According to HSE06 hybrid DFT, a F_i center in MgZn7Se8 in F-43m, No. 216 (chemically ordered alloy) has a d_min(F–Mg), q = +1 of 1.93 Å.